Calculations on the etch step (*Si)2(*SiH)SiH + HF(g) + H2O(g) → (*Si)2SiHF + *SiH2 + H2O(g) (HF breaking the Si-Si dimer bond, with H2O as the proton's relay) on silicon (100)-(2×1) with a single hydrogen on each dimer atom (simulation cell with a 1.18 nm² cross-section parallel to the surface) with ωB97M-V//r²SCAN+rVV10 with a CCSD(T) cluster correction (remark: r2SCAN+rVV10 missed its lab check on barriers) yield an activation barrier (from the adsorbed state) of 1.50 eV, a transition-state energy (relative to the separated reactants) of 0.88 eV and a reverse barrier (from the adsorbed products) of 2.34 eV. With HSE06-D3(BJ)//r²SCAN+rVV10 with a CCSD(T) cluster correction, we obtain for the etch step (*O)3SiF + HCl(g) + H2O(g) → (*O)2SiClF + *OH + H2O(g) (HCl breaking the Si-O back bond, with H2O as the proton's relay) on a-SiO2 (4.1 OH/nm²) (attack on the 1.63 Å bond of the Si with pre-reaction bonds to F (1.58 Å) and O (1.60, 1.61, 1.63 Å), in a cell of 1.45 nm²) (remark: r2SCAN+rVV10 missed its lab check on barriers; a lower path may exist; one patch of a glass that a learned potential made; one site of one small amorphous model; the reference surface relaxed to a lower form; the surface is metastable, as it has a lower form) an activation barrier (from the adsorbed state) of 1.16 eV, a transition-state energy (relative to the separated reactants) of 0.36 eV, a reverse barrier (from the adsorbed products) of 1.69 eV and an overall barrier (largest rise from any state to a later one, desorption included) of 1.21 eV. With r²SCAN+rVV10, we obtain for the etch step CH3F(g) → CH3 (on 1 O) + F (on 1 Hf) (CH3F breaking its C-F bond) on uncovered amorphous HfO2 surface (simulation cell with a 1.19 nm² cross-section parallel to the surface) (remark: not checked against measurements; one patch of a glass that a learned potential made) an activation barrier (from the adsorbed state) of 1.04 eV, a transition-state energy (relative to the separated reactants) of -0.02 eV and a reverse barrier of 1.94 eV. With HSE06-D3(BJ)//r²SCAN+rVV10 with a ωB97M-V cluster correction, we obtain for the reaction H* + H* → H2(g) (recombinative desorption) at two neighbouring atoms of a step's edge (Si-H and Ge-H) on hydrogen-covered silicon (001)-2×1 surface containing nonrebonded SB steps (cell cross-section 4.73 nm² parallel to the surface) (remark: r2SCAN+rVV10 missed its lab check on barriers; a spin crossing wasn't calculated; a state with two lone dangling bonds may have a lower, spin-polarized form) an activation barrier of 2.49 eV and a reverse barrier (from the adsorbed products) of 0.21 eV. Calculations on the etch step CH3Cl(g) → CH3 (on 1 O) + Cl (on 1 Ti) (CH3Cl breaking its C-Cl bond) on pristine anatase TiO2(101) (simulation cell with a 1.16 nm² cross-section parallel to the surface) with ωB97M-V//r²SCAN+rVV10 (remark: not checked against measurements) yield an activation barrier (from the adsorbed state) of 1.75 eV, a transition-state energy (relative to the separated reactants) of 1.14 eV, a reverse barrier of 1.91 eV and an overall barrier (largest rise from any state to a later one) of 1.75 eV. With HSE06-D3(BJ)//r²SCAN+rVV10, we obtain for the etch step (*N)2(*NH)ZrF + HF(g) + H2O(g) → (*N)2ZrF2···*NH2 + H2O(g) (HF adding across the Zr-N back bond (to *NH), with H2O as the proton's relay; Zr in place of the reacting Si atom; the site also has a dative bond to *NH) on β-Si3N4(0001) with 6.0 × 10¹⁴ NH2/cm² and 6.0 × 10¹⁴ NH/cm² (computational cell spanning 1.50 nm² in the surface plane) (remark: r2SCAN+rVV10 missed its lab check on barriers) an activation barrier (from the adsorbed state) of 0.41 eV, a transition-state energy (relative to the separated reactants) of -0.76 eV and a reverse barrier (from the adsorbed products) of 1.09 eV. Calculations on the reaction benzotriazole → C6H4N3* + H* (by N-H scission, with the H going to the surface's N) on pristine TiN(100) (cell footprint 1.16 nm²) with optB88-vdW//r²SCAN+rVV10 (remark: r2SCAN+rVV10 missed its lab check on barriers) yield an activation barrier (from the adsorbed state) of 0.56 eV and a transition-state energy (relative to the separated reactants) of -0.97 eV. Calculations on the reaction OH* + aniline → NHPh* + H2O on monoclinic ZrO2(-111), hydroxylated (4.5 bridging OH per nm²) (cell footprint 1.33 nm²) with rev-vdW-DF2//r²SCAN+rVV10 (remark: r2SCAN+rVV10 missed its lab check on barriers; includes a rearrangement of the surface) yield an activation barrier (from the adsorbed state) of 0.50 eV. Calculations on the reaction MoOCl3* + H2 → MoHCl3(OH)* on amorphous Al2O3 surface of 7.2 OH/nm² carrying the O-MoOCl3* product of the MoOCl4 step O-H* + MoOCl4 → O-MoOCl3* + HCl (cell footprint 1.11 nm²) with rev-vdW-DF2//r²SCAN+rVV10 (remark: not checked against measurements; one patch of a glass that a learned potential made; the slab has a lower form) yield an activation barrier (from the adsorbed state) of 1.92 eV, a transition-state energy (relative to the separated reactants) of 1.82 eV and a reaction energy (from the separated reactants to the adsorbed products, with the surface annealed) of 0.43 eV. Calculations on the reaction Si4H10(g) → Si2H5* + Si2H5* (dissociative adsorption) at the two atoms of one dimer (bare Ge and bare Ge) on otherwise hydrogen-terminated Ge(001) 2x1 surface (cell cross-section 2.56 nm² parallel to the surface) with rev-vdW-DF2//r²SCAN+rVV10 (remark: r2SCAN+rVV10 missed its lab check on barriers) yield an activation barrier (from the adsorbed state) of 0.38 eV, a transition-state energy (relative to the separated reactants) of -0.23 eV, a reverse barrier of 1.73 eV and an overall barrier (largest rise from any state to a later one) of 0.38 eV.